Calculated properties

With hybrid DFT (HSE06), we obtain for a neutral fluorine vacancy defect (Vac_{F}) (1-fold site) in Pb₇F₁₂Cl₂ [P6̄] (42-atom supercell, referenced to the pure elements) a formation enthalpy of 4.98 eV.